beta-gallia (space group C2/m), defect pair of an O self-interstitial and an Al-for-Ga substitution, charge -1, spin 1/2, on the Ga site with 6 O at a mean 2.00 Å, about C1 symmetry, nucleus: Ga with 6 O at 1.93 to 2.19 Å, 2.49 Å from the atom with the most spin / PBEsol on HSE06 geometries (remark: this charge is never the stable one) / C_Q(⁶⁹Ga) 22.5 MHz / local spin population from Voronoi analysis -0.004 electrons
wurtzite gallium(III) nitride, defect pair of a vacancy on the Ga sublattice and an Al-for-Ga substitution, charge 0, spin 3/2, about Cs symmetry, nucleus: Ga with 4 N at 1.91 to 1.96 Å, 3.83 Å from the atom with the most spin, mean of 2 alike / PBEsol on HSE06 geometries (remark: the sign means little, as η is near 1) / C_Q(⁶⁹Ga) 8.80 MHz
InGaZnO4 (indium gallium zinc oxide) (space group P2/m), defect pair of an O self-interstitial and a Mg-for-Zn substitution, Ga and Zn ordered in rows, charge +1, spin 1/2, about Cs symmetry, nucleus: Ga with 5 O at 1.86 to 2.21 Å, 3.57 Å from the atom with the most spin, mean of 2 alike / PBEsol on HSE06 geometries / C_Q(⁶⁹Ga) 14.1 MHz / local spin population from Voronoi analysis -0.001 electrons